| crystal | space group | case | method | ΔE relative to Cmmm [meV per atom] |
|---|---|---|---|---|
| U3O8 | P-62m | started as P-62m | MACE-MPA-0 (machine-learned potential) | -0.47 |